Calculated properties

[DFT-PBEsol] Mg2Se4Si in Fd-3m, no. 227 (remark: doubtful: the gap is so narrow that the bands may be crossed or inverted): computed band gap = 0.05 eV
[DFT (LDA)] Cu2Ni4Pd in Cm, no. 8: computed band gap = 0.00 eV
[DFT-PBEsol] AgSnSiSe4 in C2: computed band gap = 0.00 eV
[optPBE-vdW] N3WY in C2/c, no. 15: computed band gap = 2.38 eV
[DFT-HSE06] Cd2HgSe2Te(11-20) surface in P3m1, no. 156, 8.8-Å-thick slab: computed band gap = 1.84 eV
[DFT-HSE06] AgInSn in R3m, no. 160: computed band gap = 0.00 eV
[HSEsol] pyrite-type N2Si(001) surface, 4.4-Å-thick slab: computed band gap = 4.38 eV
[DFT-HSE06] C2Ti2V(001) surface in C2/m, no. 12, 16.6-Å-thick slab: computed band gap = 0.00 eV
[HISS] Sb3AsSe6 in P21/m, sheet, 2 layers: computed band gap = 1.04 eV
[DFT-HSE06] BaRh2Sn in P63/mmc, (10-10) surface, 11.8 Å film: computed band gap = 0.00 eV
[DFT-HSE06] Rb2ZrSb2 in Ibam: computed band gap = 0.83 eV
[DFT-HSE06] Ti6C3N2 in C2/m, (110) surface, 4.3 Å film: computed band gap = 0.00 eV
[DFT-HSE06] Ga12Mg(001) surface in Im-3, no. 204, 7.7-Å-thick slab: computed band gap = 0.00 eV
[DFT (LDA)] InNi2Sc2, (100)-oriented slab, thickness t ≈ 7 Å (ordered-cell indices), Pd substitution at the outermost Ni sites: computed band gap = 0.00 eV
[DFT-HSE06] Ag7Cu in P4/mmm, no. 123: computed band gap = 0.00 eV
[GAM] As2Ga2In3PSb2 in C2, no. 5: computed band gap = 0.00 eV
[HISS] Ga3Ge2Y3Zn(10-10) surface in P-62m, no. 189, 6.1-Å-thick slab: computed band gap = 0.00 eV
[HSE12s] IO2Ta in Cmcm, no. 63, freestanding sheet, 1-layer: computed band gap = 1.54 eV
[r²SCAN+SOC] Al4GePt in P4/mmm, no. 123: computed band gap = 0.00 eV
[DFT-HSE06] Al2Ge2Yb in P-3m1, no. 164: computed band gap = 0.00 eV
[HISS] Nb4Ru in C2/m, no. 12: computed band gap = 0.00 eV
[DFT-HSE06] Cd3Mg2SSe4 in Cm, no. 8: computed band gap = 2.05 eV
[optPBE-vdW] GeO4Sr2 in Fddd, no. 70: computed band gap = 3.62 eV
[DFT-PBEsol] FeGeTa in Pnma, no. 62: computed band gap = 0.00 eV